When ZrMoO₄ [No. 141] is calculated with HSE, the calculated smallest direct band-gap energy Eg,dir is 3.27 eV.